Simulation summary

Compound & System & Functional & Remark & Result \\
\hline
InGaZnO$_{4}$ (amorphous, 6.9 surface OH per nm²) & N atom (bonded to 2 C and Si; accepting an H bond from O) of intact adsorbed SiH(NMe2)3, adsorbed at a surface density of 0.86 × 10¹⁴ per cm² & HSE06 ΔSCF on r²SCAN+rVV10 geometries & its lab check passed, but had no case like this; one small patch, and a learned potential made the glass; the surface is metastable, as it has a lower form; at best metastable, as a reacted form is lower & nitrogen 1s ionisation energy referred to the adsorbate-free surface's vacuum level after calibration against a single measured line 403.36 eV \\
Zn substituting for Si at the (011) twin boundary in C54 TiSi2 & 0.88 solute atoms per nm², with a the shortest axis and c the longest & RPBE & not checked against measurements & minimum E$_{seg}$ with respect to an equivalent bulk TiSi$_{2}$ site (negative if bound) -0.16 eV \\
H-terminated Ge(110) (one H per surface Ge atom) & etch step (*Ge)(*GeH)2GeH + H2O(g) + H2O(g) → (*Ge)(*GeH)GeH(OH) + *GeH2 + H2O(g) (H2O breaking the Ge-Ge chain bond, with a second H2O as the proton's relay), computational cell spanning 1.36 nm² in the surface plane & r²SCAN+rVV10 & this method missed its lab check on barriers & E$_{a}$ (from the adsorbed state) 1.97 eV; E$_{TS}$ (relative to separated reactants) 1.44 eV; reverse activation energy relative to the adsorbed products 0.83 eV \\
hexagonal MoSi$_{2}$(10$\bar{1}$1) surface reaction NH$_{3}$(ad) + O(ad) → NH$_{2}$(ad) + OH(ad) (Si termination) & - & harmonic transition-state theory on rev-vdW-DF2 & this method missed its lab check on barriers & 300 °C reverse rate constant per site at unit coverages, log10(k/s⁻¹) 9.6 \\